{"compound": "m-HfO2(-111), clean surface", "system": "reaction Hf* + Hacac(g) → Hf(acac)* + H* (on O) at a top Hf atom (originally bonded to 6 O), 1.31 nm² cell", "method": "r2SCAN+rVV10", "remark": "not checked against measurements", "reaction energy of the ligand's uptake [eV]": -2.87}
{"compound": "BPSG with an atomic ratio B:P:Si = 3:2:14 (modeled as Si28B6P4O75)", "system": "reaction Si-O + H2O → Si-OH + H-O of one molecule with one Si-O bond, at one 1.61 Å bond picked as typical, with the attacked Si bonded to 4 O, and the leaving O to 2 Si at an angle of 144° to the bond", "method": "r2SCAN on r2SCAN+rVV10 geometries", "remark": "not checked against measurements; the glass is a bond-switching model; other bonds change too", "energy of the molecule beside the bond before it reacts (relative to the free gas and the empty glass) [eV]": -0.61}
{"compound": "adsorbate-free Ru(0001)", "system": "O atom (in CO; bonded to C) of reacted CoCp(CO)2 (split into C6H5CoO (on Ru) and CO (on Ru)), coverage 0.99 per nm²", "method": "r2SCAN ΔSCF on r2SCAN+rVV10 geometries", "remark": "not checked against measurements; other products may be lower", "core-level O 1s binding-energy shift (relative to O bonded to C in gaseous CoCp(CO)2, after adding the adsorbate-free surface's work function) [eV]": -2.16, "initial-state part of the O 1s shift (relative to O bonded to C in gaseous CoCp(CO)2, after adding the adsorbate-free surface's work function) [eV]": 0.39, "final-state (screening) part of the O 1s shift (relative to O bonded to C in gaseous CoCp(CO)2, after adding the adsorbate-free surface's work function) [eV]": -2.55}
{"compound": "OH-terminated amorphous Ta2O5 (4.7 OH nm⁻²)", "system": "tetrakis(dimethylamido)hafnium adsorbed on a full inhibitor layer of bis(dimethylamino)dimethylsilane (bound by SiMe2(NMe2)2 + H* → SiC4H12N* + C2H7N; 3.1 per nm²), less one molecule per cell,, 1.27 nm² cell", "method": "rev-vdW-DF2//r2SCAN+rVV10", "remark": "not checked against measurements; one patch of a glass that a learned potential made; the slab has a lower form", "molecular adsorption energy (negative if bound) [eV]": -0.64}
{"compound": "*Si(CH3)(OC(CF3)(CHC(CF3)(O))) → *SiOC(CF3)(CHC(CF3)(O)) + *CH3 step on iridium (111)", "method": "optB88-vdW//rev-vdW-DF2", "remark": "the same calculation in rev-vdW-DF2 missed its lab check", "activation barrier from the adsorbed reactant [eV]": 1.31}
{"compound": "the gas-phase reaction LiEt → Li + Et", "method": "a collision-limit estimate on r2SCAN-D4//PBE0-D3(BJ)", "remark": "not checked against measurements", "log10 of an upper bound on the high-pressure rate constant in s⁻¹ (200 °C)": 1.2, "log10 of an upper bound on the high-pressure rate constant in s⁻¹ (300 °C)": 3.8, "log10 of an upper bound on the high-pressure rate constant in s⁻¹ (400 °C)": 5.7}
{"compound": "amorphous In-Ga-Zn oxide (In:Ga:Zn = 1:1:2)", "system": "O atom (bonded to 2 In and 2 Zn; 3.35 Å from the defect) at interstitial H (charge -1; as H on metal; nearest metals Ga at 1.7 Å, In at 1.9 Å, Zn at 2.7 Å, In at 3.1 Å and Zn at 3.2 Å)", "method": "r2SCAN meta-GGA", "remark": "not checked against measurements; a learned potential made the glass; usually not the lowest form at this charge; without the cell's charged background, about 0.2 eV higher per unit of positive charge; with the core hole its sign may differ", "initial-state O 1s binding-energy shift (relative to its element's mean in the defect-free film) [eV]": 0.01, "initial-state O 1s binding-energy shift (relative to the same atom without the defect) [eV]": 0.19}
{"compound": "gaseous TaOCl", "system": "name: chlorooxotantalum", "method": "B2GP-PLYP-D3(BJ)//ωB97X-D3(BJ)", "remark": "not checked against measurements", "anion vertical detachment energy [eV]": 1.91}